Calculations on the S-C pair (S_C–C_i) in cubic diamond (C) (charge +1, spin 1/2, about C1 symmetry, nucleus: C with 3 C at 1.33 to 1.47 Å and 1 S at 1.73 Å, part of the defect, 1.33 Å from the atom with the most spin) with DFT-HSE06 yield a principal ¹³C hyperfine value (smallest in size) of -23.8 MHz, a principal ¹³C hyperfine value (middle in size) of -25.6 MHz, a principal ¹³C hyperfine value (largest in size) of -32.7 MHz and a core-polarization part of the isotropic ¹³C hyperfine coupling of 2.08 MHz.
Calculations on B2H6/GaAs(110), clean surface (molecularly adsorbed at 0.74 per nm²) with rev-vdW-DF2//r2SCAN+rVV10 (remark: the same calculation in r2SCAN+rVV10 missed its lab check) yield an adsorption energy (negative if bound) of -0.29 eV.
Calculations on OH⁻-mediated Si–O bond scission in aqueous SiF3-OGa(OH)2(H2O) (a molecular model of gallium silicate) (explicit solvation by 3 further H2O, 1 mol dm⁻³ etchant, by an associative mechanism) with ωB97M-V/SMD//B3LYP-D4 (remark: this method missed its lab check; includes the metal's uptake of water; the metal may hold too few waters; forms with a further bridge, which can be much lower, were left out) yield a Gibbs energy of the reactant complex relative to the separated reactants (25 °C) of -67.4 kJ/mol, a Gibbs energy of the first transition state relative to the separated reactants (Si-O forms, 25 °C) of -53.6 kJ/mol, a Gibbs energy of the first intermediate relative to the separated reactants (adduct, 25 °C) of -56.9 kJ/mol, a Gibbs energy of the second transition state relative to the separated reactants (H transfer, 25 °C) of -53.4 kJ/mol, a Gibbs energy of the second intermediate relative to the separated reactants (adduct, 25 °C) of -72.1 kJ/mol and a Gibbs energy of the third transition state relative to the separated reactants (H transfer, 25 °C) of -66.4 kJ/mol.
With r2SCAN on HSE06 geometries, we obtain for the Al-Cl pair (AlZr–ClO) in monoclinic ZrO2 (charge +1, spin 1/2, on the O site with 3 Zr at a mean 2.09 Å, about C1 symmetry, nucleus: O with 1 Al at 1.97 Å and 3 Zr at 2.18 to 2.60 Å, 2.65 Å from the atom with the most spin) (remark: this charge is never the stable one; in a test radical the isotropic part was over 25% off the all-electron value) an isotropic ¹⁷O hyperfine coupling a of -12.0 MHz and an axial ¹⁷O hyperfine coupling b (A∥ = a + 2b) of -10.2 MHz.
With DFT-HSE06, we obtain for Si on Hf's site next to interstitial H in HfZrO4 (space group Pc) (polar orthorhombic phase, Hf and Zr in alternate (001) planes, charge 0, spin 1/2, about C1 symmetry, nucleus: H with 1 O at 1.00 Å, part of the defect, 1.89 Å from the atom with the most spin) (remark: this charge is never the stable one) a principal ¹H hyperfine value (smallest in size) of -40.4 MHz, a principal ¹H hyperfine value (middle in size) of -41.7 MHz and a principal ¹H hyperfine value (largest in size) of 66.6 MHz.
Calculations on the etch step (*Ge)2(*GeH)Ge• + Br2(g) → (*Ge)2(*GeH)GeBr + Br(g) (the dangling bond taking Br from Br2) on H-Ge(100) surface (2×1, 1 H on each dimer atom) (1.28 nm² surface cell) with rev-vdW-DF2//r2SCAN+rVV10 (remark: not checked against measurements; other bonds change too) yield a desorption energy of the gaseous product of 1.33 eV.
Calculations on Zr on an interstitial site at the Shockley partial with a 90° angle between Burgers vector and dislocation line in cubic Si (space group Fd-3m) (Burgers vector 1/6⟨112⟩, line along ⟨110⟩, glide plane (111), core structure: glide set, with the double-period reconstruction, one defect per 15.4 Å of line) with HSE06 on r2SCAN geometries (remark: the same calculation in r2SCAN missed its lab check) yield a binding energy to the dislocation (positive if they attract, Fermi level 0.09 eV above the valence band) of 0.97 eV and a binding energy to the dislocation (positive if they attract, Fermi level 0.97 eV above the valence band) of 1.23 eV.
Calculations on the bond-breaking step HCOOH* → CHOH* + oxygen adatom on molybdenum (110) with a preadsorbed CH2CHCH2 density of 2.7 nm⁻² (surface cell area 1.12 nm²) with rev-vdW-DF2 (remark: this method missed its lab check on clean surfaces' barriers; an adsorbed state may be short-lived) yield a reverse activation barrier from the separately adsorbed products of 1.60 eV.
With r2SCAN+rVV10, we obtain for manganese cluster containing 3 atoms, supported on platinum(111) (lowest-energy flat-lying configuration) a shortest Mn-Mn distance within the cluster of 2.91 Å, a shortest distance to a surface Pt atom of 2.50 Å, a net Bader charge on the cluster of 2.19 e, a net Hirshfeld spin moment on the cluster of 4.7 μB and an adhesion energy against the free cluster frozen in this shape (positive if bound) of 10.72 eV.
Calculations on the Cd-Ga pair (Cd_Ga–Ga_i) in alpha-GaN (charge +1, spin 1/2, about Cs symmetry, nucleus: N with 4 Ga at 1.94 to 1.95 Å, 4.88 Å from the atom with the most spin) with DFT-HSE06 (remark: this charge is never the stable one) yield a principal ¹⁴N hyperfine value (smallest in size) of 3.37 MHz, a principal ¹⁴N hyperfine value (middle in size) of 3.38 MHz, a principal ¹⁴N hyperfine value (largest in size) of 4.39 MHz and a core-polarization part of the isotropic ¹⁴N hyperfine coupling of -0.27 MHz.
With LAK on r2SCAN geometries, we obtain for an O atom (bonded to 3 In and 1 Ga; 3.10 Å from the defect) at an O vacancy holding one H (charge +1; as H on metal; the missing O was bonded to 1 In and 2 Ga; nearest metals Ga at 1.6 Å, Ga at 2.8 Å, In at 2.8 Å, In at 2.9 Å and Zn at 3.2 Å) in amorphous In-Ga-Zn oxide (In:Ga:Zn = 1:2:1) (remark: such values missed their lab check; a learned potential made the glass; the sign means little, as η is near 1) a quadrupole coupling C_Q of ¹⁷O of -3.02 MHz.
With DFT-r2SCAN, we obtain for interstitial F (F_i) diffusion in hexagonal Ti5Si3 (space group P63/mcm) (at the top of the highest barrier on the 3D diffusion pathway, 2 Si and 3 Ti neighboring F) a Bader charge of F of -0.98 e and a Bader volume of F of 8.7 Å³.
With LAK on r2SCAN geometries, we obtain for an In atom (bonded to 5 O; 3.94 Å from the defect) at an O vacancy holding one H (charge -1; as H on metal; the missing O was bonded to 1 In and 2 Ga; nearest metals Ga at 1.6 Å, Ga at 1.6 Å, In at 2.3 Å, In at 3.4 Å and Ga at 3.6 Å) in amorphous In-Ga-O with In:Ga = 1:1 (remark: such values missed their lab check, which had only other elements; a learned potential made the glass; metals trap two of the electrons, and in HSE06 such forms are almost never as stable as charge +1) a quadrupole coupling C_Q of ¹¹⁵In of -307 MHz.
Calculations on a C atom (bonded to O and Co; one of 2 alike) of intact adsorbed dicobalt hexacarbonyl tert-butylacetylene on bare Rh(111) (coverage 1.01 per nm²) with r2SCAN ΔSCF on r2SCAN+rVV10 geometries (remark: not checked against measurements; partly dissociated, with a bond stretched by over 18%; at best metastable, as a reacted form is lower) yield a core-level C 1s binding-energy shift (relative to C bonded to O and Co in gaseous CCTBA, a mean over 6 such atoms, after adding the adsorbate-free surface's work function) of -2.47 eV, an initial-state part of the C 1s shift (relative to C bonded to O and Co in gaseous CCTBA, a mean over 6 such atoms, after adding the adsorbate-free surface's work function) of -0.16 eV and a final-state (screening) part of the C 1s shift (relative to C bonded to O and Co in gaseous CCTBA, a mean over 6 such atoms, after adding the adsorbate-free surface's work function) of -2.31 eV.
With r2SCAN+rVV10, we obtain for Pd_5/ZnO(10-10) (wurtzite, bare surface) (lowest-energy flat-lying configuration) (remark: the flat form isn't level) a shortest Pd-Pd distance within the cluster of 2.50 Å, a shortest distance to a surface O atom of 2.08 Å, a net Bader charge on the cluster of 0.18 e, a net Hirshfeld spin moment on the cluster of 0.0 μB and an adhesion energy against the free cluster frozen in this shape (positive if bound) of 6.83 eV.
Calculations on the Ti-vacancy pair (TiMg–VMg) in cubic MgO (space group Fm-3m) (charge +1, spin 1/2, about Cs symmetry, nucleus: O with 5 Mg at 2.01 to 2.05 Å, 3.05 Å from the atom with the most spin) with DD-PBE0 on HSE06 geometries (remark: HSE06, which gave the structure, may spread the hole too far) yield an isotropic ¹⁷O hyperfine coupling a of -3.89 MHz, an axial ¹⁷O hyperfine coupling b (A∥ = a + 2b) of -4.67 MHz, a quadrupole coupling eQVzz/h of ¹⁷O of 1.02 MHz and a net spin on the atom (in its Voronoi cell) of 0.025 electrons.
Calculations on a Cl atom (in Cl2HSi; bonded to Si; Cl-Si 2.02 Å) of reacted SiHCl3 (split into Cl2HSi (on O) and Cl (on In)) on (111)-oriented bixbyite In2O3 with a bare surface (0.56 nm⁻² coverage) with HSE06 ΔSCF on r2SCAN+rVV10 geometries (remark: not checked against measurements; other products may be lower) yield a core-level Cl 2p3/2 binding-energy shift (relative to Cl bonded to Si in gaseous SiHCl3) of -0.94 eV.
With transition-state theory with Eckart tunneling on PW6B95-D3(BJ)//ωB97X-D3(BJ), we obtain for the gas-phase addition Mo((CH3)3CN)2Cl2 + CH3OH → Mo((CH3)3CNH)((CH3)3CN)(CH3O)Cl2 (remark: not checked against measurements; may be far slower at low pressure) a log10 of the rate constant in cm³ molecule⁻¹ s⁻¹ (100 °C, high-pressure limit) of -20.9, a log10 of the rate constant in cm³ molecule⁻¹ s⁻¹ (200 °C, high-pressure limit) of -19.8, a log10 of the rate constant in cm³ molecule⁻¹ s⁻¹ (300 °C, high-pressure limit) of -19.0 and a log10 of the rate constant in cm³ molecule⁻¹ s⁻¹ (400 °C, high-pressure limit) of -18.4.
With PW6B95-D3(BJ)//ωB97X-D3(BJ), we obtain for the product-side complex in the gas-phase protolytic ligand exchange Ta(CH3O)5 + HI → Ta(CH3O)4I + CH3OH (multiplicity: singlet) (remark: not checked against measurements) an enthalpy at 298 K relative to the separated reactants of -95.4 kJ/mol.
With harmonic transition-state theory on rev-vdW-DF2, we obtain for the reaction Hf(CH3O)(MeCp)(CH3)* → Hf(MeCp)(CH3)* + CH3O* on Hf/N-terminated HfN(100) (remark: this method missed its lab check on barriers) a log10 of the forward rate constant in s⁻¹ (200 °C) of 0.4, a log10 of the forward rate constant in s⁻¹ (300 °C) of 2.5, a log10 of the forward rate constant in s⁻¹ (400 °C) of 4.1 and a log10 of the backward rate constant in s⁻¹ (300 °C, per site at unit coverages) of 5.3.
Calculations on interstitial Li (Li_i) diffusion in orthorhombic IrSi (space group Pnma) (short axis b, intermediate axis a, long axis c) with DFT-r2SCAN (remark: not checked against measurements) yield a migration barrier (along [010]) of 1.47 eV, a migration barrier (within the (100) plane) of 1.60 eV, a migration barrier (in all three dimensions) of 2.20 eV and a solution energy at the highest saddle (against bulk Li) of 1.95 eV.
Calculations on N-doped InSb (F-43m, 4.5×10²⁰ cm⁻³, 3.12% of Sb sites substituted) (periodic impurities in the neutral charge state, lattice vectors from r2SCAN+rVV10 before doping) with DFT-r2SCAN (remark: not checked against measurements) yield a mean linear lattice strain if the cell were freed of -0.751 %, a linear lattice strain per dopant density of -16.66 Å³ and a calculated change in the band gap from the dopants' lattice strain alone of 0.137 eV.
With DFT-r2SCAN, we obtain for the C-Si pair (CO–SiHf) in m-HfO2 (3-coordinate O site, mean O–Hf bond length 2.08 Å, spin-only moments 1 μB (charge +3) and 0 μB (charge +2)) (remark: it has rearranged away from the named sites; the host also self-traps holes; such energies were too low in their lab check) a vertical emission energy if radiative (hole capture at charge +2) of 0.52 eV and a vertical photoionization energy (hole release from charge +3) of 3.20 eV.
Calculations on ZrN(100) slab, initially bare, with H surface coverage of 2.4 atoms per square nanometre (0.84 nm² surface cell) with r2SCAN+rVV10 yield a work function of 3.93 eV and a change in work function from the unmodified surface of 1.64 eV.